Calculated properties

A complex of phosphorus incorporated on the carbon sublattice and vanadium incorporated on the silicon sublattice in 4H-SiC in P63mc (4H, charge 0, spin 1, on quasi-cubic C and Si sites, C3v symmetry) was studied in PBEsol on HSE06 geometries, where its net spin on all the C atoms equals 0.19 electrons, its net spin on all the P atoms equals 0.04 electrons, its net spin on all the Si atoms equals 0.24 electrons and its net spin on all the V atoms equals 1.52 electrons.
C on O's site next to C on O's site in HfZrO4 in Pc (polar orthorhombic phase, Hf and Zr in alternate (001) planes, charge +1, spin 1/2, on the O site with 2 Hf and 2 Zr at a mean 2.19 Å and the O site with 2 Hf and 2 Zr at a mean 2.19 Å, about C1 symmetry) was studied in PBEsol on HSE06 geometries (remark: this charge is never the stable one), where its net spin on all the C atoms equals 0.46 electrons, its net spin on all the Hf atoms equals 0.05 electrons, its net spin on all the O atoms equals 0.21 electrons and its net spin on all the Zr atoms equals 0.28 electrons.
A nearest-neighbor C(O)–Sc(Hf) pair in HfO2 in Pca21 (defect charge 0, S = 1/2, O position (3 × Hf, d_avg = 2.10 Å), ~C1 point symmetry) was studied in DD-PBE0 on HSE06 geometries (remark: this charge is never the stable one; the electron may be partly the host's own), where its net spin on all the C atoms equals 0.61 electrons, its net spin on all the Hf atoms equals 0.13 electrons, its net spin on all the O atoms equals 0.24 electrons and its net spin on all the Sc atoms equals 0.02 electrons.